DFT results

V3MoO6 (R3) / r²SCAN+U / calculated minimum direct band gap: 0.84 eV
Be3Br2I4 (Pna21) / HSE06+D3 / calculated minimum direct band gap: 4.88 eV / D_calc: 4.52 g/cm³ / energy above the convex hull of competing phases: 23 meV atom⁻¹